Computed values

| compound | theory | remark | result |
|---|---|---|---|
| amorphous Si61Al39 oxynitride with 42% N | r²SCAN+rVV10 | a learned potential made the glass | mass density 2.88 g/cm³ |
| a-Al30.5Mg14.4O45.2N9.9 | r²SCAN+rVV10 | a learned potential made the glass | mass density 3.047 g/cm³; modulus of elasticity in tension 153.603 GPa; mean cationic coordination number ⟨CN⟩ 4.420; average bond distance 1.894 Å; formation energy per atom (E_form) -2.764 eV/atom |